Computed values

Crystal	Symmetry	Case	Functional	Remark	Result
thortveitite-type Sc2Ge2O7	-	(100) biaxial strain, ε_∥ = +3%, ε_⊥ = 0	rigid-ion Morse (force field)	-	strain-induced change in total energy 24.82 meV/atom; average in-plane normal stress (+ tensile, − compressive) 9.796 GPa
B2PAs	No. 122	-4.5% uniaxial deformation along [110], cell otherwise fixed	r2SCAN+D3(BJ)	-	strain-induced change in total energy 32.98 meV/atom; uniaxial normal stress (compression negative) -19.70 GPa
Ga3AlN3As	Pm	+2.4% biaxial strain in the (001) plane, other dimensions held	SevenNet-0 (machine-learned potential)	-	strain-induced change in total energy 11.51 meV/atom; average in-plane normal stress (+ tensile, − compressive) 5.126 GPa
CdZn2S3	No. 156	+0.8% (11-20) biaxial strain	PET-OMAD-S (machine-learned potential)	-	strain-induced change in total energy 1.058 meV/atom; average in-plane normal stress (+ tensile, − compressive) 0.995 GPa
CaMg5Se6	No. 12	(100) biaxial strain, ε_∥ = +1%, ε_⊥ = 0	r2SCAN	-	strain-induced change in total energy 2.027 meV/atom; average in-plane normal stress (+ tensile, − compressive) 1.480 GPa
MgPd5	No. 65	+1.2% (001) biaxial strain	EAM (force field)	-	strain-induced change in total energy 1.052 meV/atom; average in-plane normal stress (+ tensile, − compressive) 0.851 GPa
Al5As4Sb	I-4m2	-1% uniaxial strain along [001]	r2SCAN	-	strain-induced change in total energy 0.560 meV/atom; uniaxial normal stress (compression negative) -0.733 GPa
L12-ordered Pt3Ni	-	shear strain of +4.5% between the [110] and [001] directions	r2SCAN	doubtful: the cells may be in different spin or electronic states, so their differences needn't come from the stated change	strain-induced change in total energy 0.714 meV/atom
Ga3AlP2Sb2	No. 35	+4.5% strain applied along the [001] axis	r2SCAN+rVV10	-	strain-induced change in total energy 12.51 meV/atom; uniaxial normal stress (compression negative) 3.830 GPa
A15 Nb3Ge	Pm-3n	+3% uniaxial strain along [001], other dimensions held	OFR2	doubtful	strain-induced change in total energy 8.182 meV/atom
MgZnO2	C2/m	-1% uniaxial strain along [010]	LDA	-	strain-induced change in total energy 0.830 meV/atom; uniaxial normal stress (compression negative) -2.921 GPa
KMg4Sb3	No. 166	+1% (0001) biaxial strain	PBEsol	-	strain-induced change in total energy 1.514 meV/atom; average in-plane normal stress (+ tensile, − compressive) 0.797 GPa
Ca2La4CoNi3	No. 8	-1% (001) biaxial strain	PET-OMat-S (machine-learned potential)	-	strain-induced change in total energy 1.073 meV/atom; average in-plane normal stress (+ tensile, − compressive) -0.648 GPa
La3CuSnSe7	No. 173	-1.2% (0001) biaxial strain	PBEsol	-	strain-induced change in total energy 1.906 meV/atom; average in-plane normal stress (+ tensile, − compressive) -0.959 GPa
Rb4I3BrF4	No. 38	+1.5% uniaxial deformation along [001], cell otherwise fixed	MACE-MPA-0+D3(BJ) (machine-learned potential)	-	strain-induced change in total energy 1.123 meV/atom; uniaxial normal stress (compression negative) 0.640 GPa
Cs4AuHCl2	P2/m	+1.5% uniaxial strain along [010], other dimensions held	r2SCAN	-	strain-induced change in total energy 0.527 meV/atom; uniaxial normal stress (compression negative) 0.261 GPa
CsI2	No. 12	shear strain of +6.75% between the [010] and [100] directions	LDA	-	strain-induced change in total energy 1.917 meV/atom; shearing stress (τ) 0.191 GPa
Ga3Al2P2Sb3	R3m	+2.25% shear strain between [11-20] and [1-100]	r2SCAN+rVV10	-	strain-induced change in total energy 1.737 meV/atom; shearing stress (τ) 0.987 GPa
palmierite-type Ba3Nb2O8	No. 166	(10-10) biaxial strain, ε_∥ = -3%, ε_⊥ = 0	SevenNet-0 (machine-learned potential)	-	strain-induced change in total energy 19.88 meV/atom; average in-plane normal stress (+ tensile, − compressive) -6.330 GPa
zincblende AlAs	-	shear strain of +3% between the [001] and [110] directions	GFN1-xTB (tight binding)	-	strain-induced change in total energy 2.302 meV/atom; shearing stress (τ) 1.135 GPa
Al4PAs3	No. 25	-1.5% strain applied along the [001] axis	r2SCAN	-	strain-induced change in total energy 1.296 meV/atom; uniaxial normal stress (compression negative) -1.219 GPa
Al2CO	No. 115	-1% (001) biaxial strain	LDA	-	strain-induced change in total energy 1.648 meV/atom; average in-plane normal stress (+ tensile, − compressive) -2.311 GPa
GeSiC2	No. 115	+3% (001) biaxial strain	PBEsol	-	strain-induced change in total energy 22.71 meV/atom; average in-plane normal stress (+ tensile, − compressive) 10.70 GPa
Sn2PtS3Se3	No. 8	-1% (001) biaxial strain	rVV10	-	strain-induced change in total energy 1.899 meV/atom; average in-plane normal stress (+ tensile, − compressive) -1.303 GPa